r2SCAN gives Y3Hf2N5 (R-3m) a shear modulus G of 155 GPa and a Young modulus of 375 GPa.

r2SCAN gives Zn2SnS4 (I-4) a shear modulus G of 26 GPa and a Young modulus of 65 GPa.

r2SCAN+U predicts that V2Sb2O7 (P21/c) has a shear modulus G of 27 GPa and a Young modulus of 67 GPa.

r2SCAN gives WPd2 (Immm) a shear modulus G of 115 GPa and a Young modulus of 301 GPa.

r2SCAN predicts that Ti4Au4C3 (P4/mmm) has a shear modulus G of 74 GPa and a Young modulus of 195 GPa.

r2SCAN gives CaLaAlHfO6 (Pc) a shear modulus G of 100 GPa and a Young modulus of 254 GPa.

r2SCAN predicts that LiCu4Sn (F-43m) has a shear modulus G of 30 GPa and a Young modulus of 83 GPa.

r2SCAN gives KCuHfSe3 (Pnma) a shear modulus G of 19 GPa and a Young modulus of 49 GPa.

r2SCAN predicts that Cs2ZrTi3O9 (P63/m) has a shear modulus G of 26 GPa and a Young modulus of 68 GPa.

r2SCAN+rVV10 predicts that Cs4Li3TaAs4 (I-42m) has a shear modulus G of 15 GPa and a Young modulus of 38 GPa.

r2SCAN gives Ag4CdGe2S7 (Cc) a shear modulus G of 15 GPa and a Young modulus of 41 GPa.

r2SCAN predicts that Hf2BBi2 (P-3m1) has a shear modulus G of 24 GPa and a Young modulus of 62 GPa.